Simulation summary

Compound & Space group & Case & Functional & Remark & Ionization potential [eV] \\
\hline
CuAlTe2 & - & neutral Te monovacancy (site 1 of 2) in a sheet, 36-atom host supercell & DFT-HSE06 & - & 5.22 \\
CdZrF6 & No. 225 & (001) surface, 16.9-Å-thick slab & r2SCAN+rVV10 & - & 10.15 \\
KGaH2 & No. 63 & (001) surface, 4.5-Å-thick slab & DFT-r2SCAN & - & 3.32 \\
Ba3Cu2O5 & - & (010)-oriented film, thickness ≈ 8 Å, indices referred to the ordered cell, Ca substituted for the outermost Ba & DFT-PBEsol & - & 3.56 \\
M'-YbTaO4 & - & (010) surface, 16.0-Å-thick slab & DFT-HSE06 & 4f levels left out & 8.85 \\
BiSBr & No. 11 & 2D form, 3-layer & TASK & - & 6.85 \\
SrSbAsO6 & P312 & (11-20) surface, 5.1 Å film & DFT-r2SCAN & - & 6.62 \\
CaCuSb & No. 194 & (11-20) surface, 8.8-Å-thick slab & DFT-r2SCAN & - & 4.05 \\
KRhSe2 & R3m & (11-20) surface, 7.7 Å film & DFT-r2SCAN & - & 3.78 \\
InAl3P2As2 & Cm & (010) surface, 4.0 Å film & N12-SX & - & 6.08 \\
Si3C & No. 187 & (11-20) surface, 6.8-Å-thick slab & DFT-PBEsol & - & 4.86 \\
Na2AgCl3 & I4/mmm & (001) surface, 8.3 Å film & N12-SX & - & 5.60 \\
ordered Mg0.2Cd0.8Se & - & (010)-oriented film, around 9 Å thick, {110} surface in the parent cubic setting, substitutional Te on the outermost Se sites & DFT-HSE06 & - & 5.81 \\
BaMgO2 & No. 129 & (100) surface, 11.8-Å-thick slab & PBEsol+D3 & - & 4.10 \\
MgTl2Cl4 & No. 12 & (110) surface, 10.8-Å-thick slab & DFT-HSE06 & - & 6.77 \\
SnFBr & P21/m & sheet, 1 layer & HSEsol & doubtful: the cells may differ in a second way, such as a distortion that only some of them made, so their differences needn't come from the stated change & 6.44 \\